DFT results

the ZnO/MgxZn1−xO (x = 0.375) heterojunction on Cd0.125Zn0.875O(0001) was studied in HSE06 + spin-orbit coupling, where its conduction band offset of Mg0.375Zn0.625O with respect to ZnO equals 0.502 eV, its computed band gap of ZnO equals 2.48 eV and its computed band gap of Mg0.375Zn0.625O equals 3.33 eV. antifluorite Mg2Si (111) covered by cubic LaZn (111) was studied in r²SCAN+rVV10, where its minimum atom–atom distance between film and substrate equals 2.55 Å and its interface dipole equals 0.473 eV. Bi(0001) on Zr-ended CaZrO3(010) (orthorhombic perovskite structure) was studied in r²SCAN+rVV10, where its interfacial distance equals 2.74 Å. Within r²SCAN+rVV10, the BiSbTe3 bilayer is found to have an out-of-plane interlayer stiffness of 34.0 GPa/nm, a tangential stiffness of 17.2 GPa/nm and a vertical gap between the layers' outermost atomic centres of 2.99 Å.